First-principles data

[transition-state theory on rev-vdW-DF2//r2SCAN+rVV10] clean W(110) surface, MoCl5 adsorbed on a full inhibitor layer of iodoethane (bound by EtI → C2H4* + I* + ½ H2; 2.7 per nm²), 1.48 nm² cell, gas at 10 Pa (remark: not checked against measurements; it binds more strongly between the inhibitors; the adsorbed precursor is ionized, so this holds only at about one per cell; with estimated vibrations): log10(equilibrium coverage) of the molecularly adsorbed species at 400 °C, as a fraction of sites and with reactions neglected = -3.6
[transition-state theory on ωB97M-V//r2SCAN+rVV10] amorphous HfO2 with 6.7 OH per nm², (cyclopentadienyl)tris(dimethylamido)hafnium adsorbed on a full inhibitor layer of (dimethylamino)trimethylsilane (bound by SiMe3(NMe2) + H* → SiC3H9* + C2H7N; 2.5 per nm²), less one molecule per cell,, 1.19 nm² cell, gas at 10 Pa (remark: not checked against measurements; one patch of a glass that a learned potential made; with estimated vibrations): log10(equilibrium coverage) of the molecularly adsorbed species at 250 °C, as a fraction of sites and with reactions neglected = -3.7
[transition-state theory on r2SCAN+rVV10] clean Mo(110) surface, Mo(C6H6)2 adsorbed on a full inhibitor layer of acetylacetone (enol) (bound by Hacac → C5H7O2* + ½ H2; 3.3 per nm²), less one molecule per cell,, 1.54 nm² cell, gas at 10 Pa (remark: not checked against measurements; a structure isn't fully relaxed; with estimated vibrations): log10(equilibrium coverage) of the molecularly adsorbed species at 250 °C, as a fraction of sites and with reactions neglected = -5.5
[transition-state theory on rev-vdW-DF2//r2SCAN+rVV10] OH-terminated amorphous SiO2 (4.1 OH nm⁻²), bis(cyclopentadienyl)ruthenium adsorbed on a full inhibitor layer of butylphosphonic acid (bound by BuPO3H2 + OH* → PC4H10O3* + H2O; 3.4 per nm²), 1.45 nm² cell, gas at 10 Pa (remark: not checked against measurements; one patch of a glass that a learned potential made; the slab has a lower form; with estimated vibrations): log10(equilibrium coverage) of the molecularly adsorbed species at 250 °C, as a fraction of sites and with reactions neglected = -6.2
[transition-state theory on r2SCAN+rVV10] amorphous Si3N4 surface with 4.3 NH2 nm⁻² and 4.3 NH nm⁻², tricarbonyl(trimethylenemethane)ruthenium adsorbed on a full inhibitor layer of 1,2,4-triazole (bound by triazole + NH2* → C2H2N3* + NH3; 3.4 per nm²), less one molecule per cell,, 1.16 nm² cell, gas at 10 Pa (remark: not checked against measurements; one patch of a glass that a learned potential made; the slab has a lower form; with estimated vibrations): log10(equilibrium coverage) of the molecularly adsorbed species at 250 °C, as a fraction of sites and with reactions neglected = -6.6
[transition-state theory on optB88-vdW//r2SCAN+rVV10] OH-terminated amorphous Al2O3 (7.2 OH nm⁻²), bis(tert-butylimido)bis(dimethylamido)molybdenum adsorbed on a full inhibitor layer of (dimethylamino)trimethylsilane (bound by SiMe3(NMe2) + H* → SiC3H9* + C2H7N; 2.7 per nm²), less one molecule per cell,, 1.11 nm² cell, gas at 10 Pa (remark: not checked against measurements; crowded by its periodic images; one patch of a glass that a learned potential made; the slab has a lower form; with estimated vibrations): log10(equilibrium coverage) of the molecularly adsorbed species at 250 °C, as a fraction of sites and with reactions neglected = -2.2
[transition-state theory on optB88-vdW//r2SCAN+rVV10] Si(100)-(2×1):H with one H per dimer atom, SiHCl3 adsorbed, 1.18 nm² cell, gas at 10 Pa (remark: not checked against measurements): log10(equilibrium coverage) of the molecularly adsorbed species at 250 °C, as a fraction of sites and with reactions neglected = -8.6
[transition-state theory on r2SCAN+rVV10] clean Ru(0001) surface, dicobalt hexacarbonyl tert-butylacetylene adsorbed, 1.01 nm² cell, gas at 10 Pa (remark: the adsorbed molecule has a nearly broken bond): log10(equilibrium coverage) of the molecularly adsorbed species at 250 °C, as a fraction of sites and with reactions neglected = 0.0
[transition-state theory on ωB97M-V//r2SCAN+rVV10] amorphous TiO2 with 4.1 OH per nm², H2O adsorbed on a full inhibitor layer of acetylacetone (enol) (bound by Hacac + OH* → C5H7O2* + H2O; 2.0 per nm²), 1.46 nm² cell, gas at 10 Pa (remark: r2SCAN+rVV10 missed its lab check on layers' densities and losses; one patch of a glass that a learned potential made): log10(equilibrium coverage) of the molecularly adsorbed species at 250 °C, as a fraction of sites and with reactions neglected = -6.1
[transition-state theory on r2SCAN+rVV10] H/O/TiN(111) with a full O layer on the next-layer N sites and an H:O ratio of 1:3, H sitting on O, acetic acid adsorbed, 0.93 nm² cell, gas at 10 Pa (remark: not checked against measurements): log10(equilibrium coverage) of the molecularly adsorbed species at 250 °C, as a fraction of sites and with reactions neglected = -4.1
[transition-state theory on rev-vdW-DF2//r2SCAN+rVV10] clean Cu(110) surface, (dimethylamino)trimethylsilane adsorbed, 1.08 nm² cell, gas at 10 Pa (remark: this method missed its lab check on desorption): log10(equilibrium coverage) of the molecularly adsorbed species at 250 °C, as a fraction of sites and with reactions neglected = -5.6
[transition-state theory on rev-vdW-DF2//r2SCAN+rVV10] OH-terminated amorphous Ta2O5 (4.7 OH nm⁻²), H2 adsorbed on a full inhibitor layer of trimethoxy(propyl)silane (bound by Si(nPr)(OMe)3 + H* → SiC5H13O2* + CH4O; 1.6 per nm²), 1.27 nm² cell, gas at 10 Pa (remark: r2SCAN+rVV10 missed its lab check on layers' densities and losses; one patch of a glass that a learned potential made; the slab has a lower form): log10(equilibrium coverage) of the molecularly adsorbed species at 250 °C, as a fraction of sites and with reactions neglected = -8.6
[transition-state theory on r2SCAN+rVV10] AlN(0001), with NH2 on three in four of the top Al atoms and NH3 on the rest, Mo(C6H6)2 adsorbed, 1.00 nm² cell, gas at 10 Pa (remark: not checked against measurements; a structure isn't fully relaxed; the polar slab has an unscreened field): log10(equilibrium coverage) of the molecularly adsorbed species at 250 °C, as a fraction of sites and with reactions neglected = -7.1
[transition-state theory on optB88-vdW//r2SCAN+rVV10] clean Pt(111) surface, tricarbonyl(trimethylenemethane)ruthenium adsorbed on a full inhibitor layer of trimethoxy(propyl)silane (bound by Si(nPr)(OMe)3 → SiC6H15O3* + ½ H2; 1.8 per nm²), less one molecule per cell,, 1.67 nm² cell, gas at 10 Pa (remark: not checked against measurements; with estimated vibrations): log10(equilibrium coverage) of the molecularly adsorbed species at 250 °C, as a fraction of sites and with reactions neglected = 0.0
[transition-state theory on optB88-vdW//r2SCAN+rVV10] hydroxylated m-ZrO2(-111) surface (4.5 bridging OH/nm²), bis(ethylcyclopentadienyl)ruthenium adsorbed on a full inhibitor layer of acetylacetone (enol) (bound by Hacac + OH* → C5H7O2* + H2O; 3.0 per nm²), 1.33 nm² cell, gas at 10 Pa (remark: not checked against measurements; with estimated vibrations): log10(equilibrium coverage) of the molecularly adsorbed species at 250 °C, as a fraction of sites and with reactions neglected = -6.7
[transition-state theory on optB88-vdW//r2SCAN+rVV10] bare Pnma-NiSi(010) (b < a, c), MoOCl4 adsorbed, 1.13 nm² cell, gas at 10 Pa (remark: not checked against measurements; the slab has a lower form): log10(equilibrium coverage) of the molecularly adsorbed species at 250 °C, as a fraction of sites and with reactions neglected = 0.0
[transition-state theory on optB88-vdW//r2SCAN+rVV10] clean (001) surface of C54-type TiSi2, tetrakis(tert-butoxo)hafnium adsorbed, 1.57 nm² cell, gas at 10 Pa (remark: not checked against measurements; the slab has a lower form): log10(equilibrium coverage) of the molecularly adsorbed species at 250 °C, as a fraction of sites and with reactions neglected = 0.0